- tetragonal Li2TlSbO4 [I-42m]: DFT-HSE06 θD from the mean sound velocity 197.7 K
- Pd3Zn [P-6m2], on the lattice of Cu3Zn: optB86b-vdW calculated electronic band gap 0.0 eV
- monoclinic InCuSnS3 [P21/m]: SevenNet-l3i5 (machine-learned potential) bulk modulus K 34 GPa
- In4GaPAs4 [R3m], +1.5% biaxial strain in the (0001) plane: DFT-PBEsol (remark: without LO-TO splitting) highest Γ-point phonon frequency 334 cm⁻¹
- rhombohedral ordered Mg0.5Zn0.5O [R-3m]: DFT-r2SCAN energy relative to the P4/mmm phase 1.84 meV per atom
- orthorhombic Mo2IrRh [Cmmm]: DFT-r2SCAN electrical resistivity at 300 K 7 μΩ cm
- Rb5LiSOTe [P4mm]: DFT-r2SCAN density 2.868 g/cm³, mean nearest-neighbour distance 2.702 Å, a 5.841 Å, c-axis length 10.35 Å, mean distance between the Li site and its first-shell neighbors 1.732 Å
- YAl3Si2O10 [Pnn2]: DFT-r2SCAN heat of formation -3.2 eV atom⁻¹
- trigonal Mg2CdO3 [P-3m1]: DFT-PBEsol bulk modulus K 153 GPa
- rhombohedral HgInBiSe [R3m]: PET-OMAD-S (machine-learned potential) stiffness matrix element C44 9.85 GPa, ν (Hill average) 0.364, longitudinal sound velocity vl (polycrystalline) 2.680 km s⁻¹, polycrystalline shear wave velocity 1.241 km s⁻¹, θD from the mean sound velocity 129.2 K
- rhombohedral Se4O9 [R-3]: DD-PBE0 calculated Eg^dir 3.272 eV
- tetragonal Zr2CuHg [P4/mmm]: DFT-HSE06 (remark: without LO-TO splitting) highest Γ-point phonon frequency 162 cm⁻¹
- trigonal Nb2MoRu9 [P-3m1]: mBEEF V/N 14 Å³/atom
- rhombohedral Ti3Si4C7 [R3m], (10-10) biaxial strain, ε = -2%: BEEF-vdW E_strained − E_unstrained 12.29 meV per atom, avg. in-plane stress (+ = tension) -8.578 GPa
- monoclinic Na3TaSeS3 [Cm]: HISS calculated electronic band gap 3.9 eV
- orthorhombic LaO2 [Amm2]: MS0 V/N 15 Å³/atom
- Ba2WO5 [Pnma], +2% uniaxial strain along [001]: DFT-r2SCAN (remark: without LO-TO splitting) highest Γ-point phonon frequency 841 cm⁻¹
- orthorhombic Cs3TaS2Se2 [Fmm2]: r2SCAN+D3(BJ) (remark: doubtful: it includes the strain energy of another functional's geometry) heat of formation -1.5 eV atom⁻¹
- Ga2AlPAs2 [P3m1], +1.5% biaxial strain in the (0001) plane, other dimensions held: RS-DDH calculated electronic band gap 1.5 eV
- monoclinic lithium superoxide (LiO2) [P21/c]: DFT-HSE06 wavenumber of the lowest-lying optical phonon at the Brillouin zone centre (negative if imaginary) 51.53 cm⁻¹
- tetragonal SrBeSi2As4 [I-4]: DFT-r2SCAN V/N 23 Å³/atom
- Ni3Sn [P63/mmc]: optB88-vdW density of states within about 0.2 eV of the Fermi energy 0.612 states/eV per atom
- monoclinic ordered Ba2PI0.5Br0.5 [P2/m]: PBEsol+SOC V/N 37 Å³/atom
- tetragonal Li2AgSbS4 [I-42m]: DFT-HSE06 conduction-band effective mass 0.33 mₑ